{"compound": "amorphous Ga-Zn-O with Ga:Zn = 1:5", "system": "O atom (bonded to 4 Zn; 3.16 Å from the defect) at an O vacancy holding one H (charge -1; as H on metal; the missing O was bonded to 1 Ga and 3 Zn; nearest metals Ga at 1.6 Å, Zn at 1.8 Å, Zn at 2.1 Å, Zn at 2.7 Å and Ga at 3.2 Å)", "method": "r2SCAN meta-GGA", "remark": "such values missed their lab check; a learned potential made the glass; metals trap two of the electrons, and in HSE06 such forms are almost never as stable as charge +1", "¹⁷O quadrupolar coupling constant C_Q [MHz]": 4.65, "asymmetry η_Q of the quadrupole coupling tensor": 0.32}
{"compound": "monoclinic gallium sesquioxide", "system": "substitutional In impurity at the Ga site paired with a substitutional Fe impurity at the Ga site (In(Ga)–Fe(Ga)), charge 0, spin 5/2, on the Ga site with 6 O at a mean 2.00 Å and the Ga site with 6 O at a mean 2.00 Å, about C1 symmetry, nucleus: In with 6 O at 2.08 to 2.19 Å, part of the defect, 3.1 Å from the atom with the most spin", "method": "DD-PBE0 on HSE06 geometries", "indium-115 quadrupole coupling constant eQV_zz/h [MHz]": 104, "site spin magnetisation (Voronoi-cell integration) [electrons]": 0.002}
{"compound": "α-cristobalite SiO2(101) with 4.9 single silanols per nm²", "system": "reaction O-Zr(C5H5)(NMe2)(OH)* + H2O → O-Zr(C5H5)(OH)2* + HNMe2 (co-reactant's ligand exchange; following O-H* + ZrCp(NMe2)3 → O-Zr(C5H5)(NMe2)2* + HNMe2 and then O-Zr(C5H5)(NMe2)2* + H2O → O-Zr(C5H5)(NMe2)(OH)* + HNMe2; the grafted Zr is bonded to one O of the surface), 1.63 nm² cell", "method": "r²SCAN+rVV10", "reaction-induced change in the cell's outward surface dipole, with any gaseous byproduct removed, relative to the surface before the step [e Å]": -0.10}
{"compound": "an In vacancy near the interface of pseudomorphic In0.5Ga0.5As on InP(001)", "system": "2.2 Å into the In0.5Ga0.5As from interface 1, at a site bonded to 4 As, Fermi level at the VBM of In0.5Ga0.5As, against tetragonal In", "method": "HISS", "remark": "one site in one model; a broken-symmetry spin state; a hybrid's energy for a metal is a doubtful reference; not checked against measurements", "formation energy for a defect charge of -1 [eV]": 4.61}